First-principles data

crystal	symmetry	system	functional	remark	result	measured
rhombohedral scandium sesquiselenide	R-3m	two-dimensional crystal, N = 2 layers	rVV10	-	cleavage energy E_cl 0.37 J/m^2	-
rhombohedral ordered In0.5Ga0.5S0.5Te0.5	R3m	two-dimensional crystal, N = 3 layers	rVV10	doubtful: the gap is so narrow that the bands may be inverted	orientationally averaged effective hole mass (harmonic average) 1.579 m_0	-
(100) orthorhombic NaLiTe surface	Pnma	11.4 Å thick film	DFT-HSE06	-	E_vac − E_CBM 3.50 eV	-
orthorhombic AuTlSb	Pna2_1	-	r2SCAN+SOC	-	N(E) within ~0.4 eV of E_F 0.278 states/eV per atom	-
(110) monoclinic Rb2VF2Cl4 surface	C2/m	11.2 Å thick film	DFT-r2SCAN	-	magnetic moment 0.11 μB/atom	-
(10-10) hexagonal Zr2CoGa3 surface	P6_3/mmc	9.0 Å thick film	DFT-PBEsol	-	N(E) within ~0.2 eV of E_F 0.904 states/eV per atom	-
hexagonal ruthenium triiodide	P6_3/mcm	cobalt at the ruthenium position, 1 out of 6	rVV10	-	ΔE_sub -0.10 eV	-
cubic Ca2RuH6	Fm-3m	-	DFT-PBEsol	-	polycrystalline longitudinal sound velocity 5.906 km/s; polycrystalline transverse sound velocity 3.574 km/s; elastic-constant Debye temperature T_D 545.5 K	-
(010) arsenopyrite-type FeAsTe surface	-	9.1 Å thick film	DFT-HSE06	-	γ_surf 1.04 J/m^2	-
(100) monoclinic TlCuBiCl6 surface	C2	3.5 Å thick film	PBEsol+DMFT	-	largest screened d-shell local moment in the paramagnetic phase 0.049 μB; largest equal-time local magnetic moment of any d shell 0.306 μB; ratio of the quasiparticle effective mass to the band mass 1.009	-
(10-10) trigonal ordered Sn0.5Ge0.25Si0.25 surface	P-3m1	hydrogen-terminated film, 3.7 Å thick	HSE12s	-	theoretical direct gap E_g,dir 0.955 eV	-
monoclinic Cu2NiAg3Al2	Pm	-	DFT-PBEsol	-	N(E) within ~0.4 eV of E_F 0.365 states/eV per atom; energy of mixing ΔE_mix (reference states: Cu3Ag3Al2 and Ni3Ag3Al2, both in space group Pmm2) -5.741 meV atom⁻¹	-
(001) perovskite SmRhO3 surface	-	5.3 Å thick film	DFT-PBEsol	-	average distance from each atom to its closest neighbor 2.040 angstrom; slab thickness d between the centres of the outermost atoms 4.377 angstrom; minimum interatomic distance 1.959 angstrom	-
(11-20) wurtzite aluminium phosphide surface	P6_3mc	15.4 Å thick film	HSE06@PBE	-	theoretical direct gap E_g,dir 2.666 eV	bulk AlP (F-43m): smallest direct gap 3.62 eV
hexagonal MgTi2C	P6_3/mmc	neutral magnesium vacancy, supercell of 32 atoms	DFT-r2SCAN	-	average nearest-neighbor outward relaxation at the defect site 0.013 angstrom; maximum atomic displacement in the host lattice 0.034 angstrom	-
(110) monoclinic Ti8C3N2 surface	C2/m	5.1 Å thick film	DFT-HSE06	-	N(E) within ~0.2 eV of E_F 0.601 states/eV per atom	-